{"formula": "diamond(100)-(2×1), with one H on each dimer atom, after adsorbing 2.0 HF per nm²", "case": "1.01 nm² cell", "xc": "r²SCAN+rVV10", "remark": "a rebuilt layer, which a real surface needn't reach; from a provisional projection", "H-F ICOHP (avg.), added H attached to 1 F [eV]": -9.35, "average H–F ICOBI of added H atoms coordinated to 1 F": 0.67}